Simulation summary

| Compound | Space group | Case | Theory | Remark | Result |
|---|---|---|---|---|---|
| ReCoIn intermetallic | I4mm, #107 | - | DFT-LDA | - | volume 14.3 Å³ per atom |
| CrRu2MgZn intermetallic | Pmmn, #59 | - | r2SCAN meta-GGA | - | density of states within about 0.4 eV of the Fermi level 0.673 states/eV per atom |
| GeH4 | C2/c, #15 | at 2 GPa | r2SCAN+rVV10 | - | volume 10.3 Å³ per atom |
| Cd3S2Se | P6_3mc, #186 | at 2 GPa | GW (G₀W₀@r2SCAN) | - | calculated band gap 1.93 eV |
| Hf4GaC2Te | P-6m2, #187 | - | vdW-DF-cx | - | density of states within about 0.2 eV of the Fermi level 0.214 states/eV per atom |
| CoCu11 intermetallic | C2/m, #12 | +1.5% biaxial strain in the (010) plane | r2SCAN meta-GGA | - | net moment 0.16 μB per atom |
| PbGeSi3 | C2/m, #12 | - | MACE-MPA-0 (machine-learned potential) | - | bulk modulus 61 GPa |
| 2H-TaSe2 | P6_3/mmc, #194 | -2.4% uniaxial strain along [1-100] | MS-PBEl | - | density of states within about 0.2 eV of the Fermi level 0.765 states/eV per atom |
| Zr2NiGeSi | C2/m, #12 | - | SevenNet-l3i5 (machine-learned potential) | - | bulk modulus 150 GPa |
| In3GaTeSe2S | Cm | Cm order with 50% unlike pairs | HSE06+D3 | - | density 5.125 g/cm³; mean distance to the nearest neighbour 2.529 Å; lattice constant a 13.80 Å; lattice constant b 8.004 Å; lattice constant c 9.754 Å; β of the conventional cell 118.3 ° |
| NbNi2Al8 intermetallic | Immm, #71 | - | r2SCAN+rVV10 | doubtful: the average over energy may be far from the value at the Fermi level itself, and can even change the other way | density of states within about 0.4 eV of the Fermi level 0.292 states/eV per atom |
| bismuth selenide Bi3Se4 | R-3m, #166 | +2% uniaxial strain along [0001], other dimensions held | DFT-LDA | - | calculated band gap 0.00 eV |
| ScIn3S6 | R32 | R32 order with 38% unlike pairs | HSE12s | - | calculated band gap 2.36 eV |
| iron cobalt silicide FeCoSi | P6_3/mmc, #194 | - | WC | - | net moment 0.80 μB per atom |
| FePt3Ni8 | P2/m | - | r2SCAN meta-GGA | doubtful: it includes the strain energy of another functional's geometry | energy of formation -0.13 eV per atom |
| Cr6PdGa intermetallic | Pm-3, #200 | - | MACE-MPA-0 (machine-learned potential) | - | energy of formation 0.07 eV per atom |
| bismuth selenide BiSe2 | C2/m, #12 | -0.75% biaxial strain in the (001) plane | r2SCAN+D3(BJ) | - | volume 27.6 Å³ per atom |
| Mg3LaSc2 intermetallic | P4/mmm, #123 | - | HSE06 hybrid DFT | - | energy of formation -0.06 eV per atom |
| lanthanum copper oxide La2Cu2O5 | P4_2/m, #84 | - | HSE06 hybrid DFT | - | calculated band gap 0.00 eV |
| palladium indium tin antimonide Pd3InSn2Sb6 | R-3, #148 | - | MACE-MPA-0 (machine-learned potential) | - | elastic constant C44 17.01 GPa; Poisson's ratio (Hill average) 0.382; longitudinal speed of sound in a polycrystal 3.383 km/s; transverse speed of sound in a polycrystal 1.479 km/s; elastic Debye temperature 169.5 K |
| NiRhAl4 intermetallic | P3m1, #156 | - | DFT (PBEsol) | - | energy of formation -0.39 eV per atom |
| Ta3WCN2 | Imm2, #44 | - | BEEF-vdW | doubtful: it includes the strain energy of another functional's geometry | energy of formation -0.59 eV per atom |
| PtPdSi2 | R3m | - | PET-OMat-S (machine-learned potential) | - | volume 14.8 Å³ per atom |
| LaMnSbO6 | P312 | - | PBEsol+U | - | largest spin moment on one atom 2.898 μB |
| C4H8N3O4As | P1, #1 | at 2 GPa | N12 | doubtful | mean electron mass 2.55 electron masses |
| SrPtCd6 intermetallic | P4/mmm, #123 | on the lattice of SrPtIn6 | DFT (PBEsol) | - | density of states within about 0.2 eV of the Fermi level 0.531 states/eV per atom |
| ordered Mg0.4Hg0.6Te | I-4m2, #119 | - | PET-MAD-S 1.6 (machine-learned potential) | - | volume 34.8 Å³ per atom |
| Ti2TaNbNi2Ga10 | I4/mmm, #139 | on the lattice of Ti2TaNbNi2Al10 | r2SCAN meta-GGA | - | density of states within about 0.4 eV of the Fermi level 0.640 states/eV per atom |
| VIr4Fe3 | I4/mmm | - | DFT (PBEsol) | not the ground state; doubtful: it relaxed to a cell whose proportions differ from the given one's by over 8% | net moment 0.65 μB per atom |
| TaZr3Co4 intermetallic | Pmmm, #47 | - | PBEsol+DMFT | - | largest lasting moment of a d shell in the paramagnet 0.597 μB; largest instantaneous moment of a d shell 1.528 μB; mass enhancement of the quasiparticles 1.554 |
| Pb2GeTe3 | Immm, #71 | on the lattice of Sn2GeTe3 | SOGGA | doubtful: the gap is so narrow that the bands may be crossed or inverted | calculated smallest direct gap 0.206 eV |
| YInCu2O2Se2 | P4mm | - | WC | - | density of states within about 0.2 eV of the Fermi level 0.217 states/eV per atom |